DFT results

Formula, Symmetry, System, Theory, Remark, Energy of formation [eV/atom], observed
2H ε-GaSe, -, "atomically thin sheet, 1 layer", PBE+D3(BJ), -, -0.50, -
cubic BAs, F-43m, -, AM05, doubtful: it includes the strain energy of another functional's geometry, -0.03, -
HfZrSe2Te2, Pm, -, PBE, doubtful: it includes the strain energy of another functional's geometry, -1.18, -
SrCdSi3, I4mm, -, revPBE+D3(BJ), doubtful: it includes the strain energy of another functional's geometry, -0.12, -
RbBr, Pm-3m, -, LDA, -, -1.99, "RbBr (NaCl type, Fm-3m): formation enthalpy -391.2 kJ/mol (298 K)"
PbCdTe2, R3m, -, vdW-DF-cx, doubtful: it includes the strain energy of another functional's geometry, -0.12, -
TaW, Cmmm, -, PBEsol, doubtful: it includes the strain energy of another functional's geometry, -0.04, -
BiNbC2, R3m, -, PET-OMat-S+D3(BJ) (machine-learned potential), -, 0.84, -
natrite (Na2CO3), -, -, PBE, doubtful: it includes the strain energy of another functional's geometry, -1.74, formation enthalpy -1127.4 kJ/mol (298 K)
SnPbSi4C5Ge, Cm, -, r2SCAN, -, 0.48, -
Sr2MnSnO6, P-3m1, -, PBE, -, -2.08, -
C14 Laves phase KAu2, -, -, PBE+D3, doubtful: it includes the strain energy of another functional's geometry, -0.14, -